DFT results

At the rev-vdW-DF2 level, solid C2H6Cl3NOSi (SMILES CN(C)O[Si](Cl)(Cl)Cl) (molecular crystal, SG P21/c, 8 f.u./primitive cell) shows a d$_{avg}$(Si–Cl) of 2.043 angstrom, a d$_{avg}$(Si–O) of 1.648 angstrom, a shortest Cl···Cl contact between neighboring molecules of 3.37 angstrom, a shortest intermolecular chlorine–oxygen contact distance of 3.15 angstrom and a shortest intermolecular nitrogen–hydrogen contact distance of 2.75 angstrom.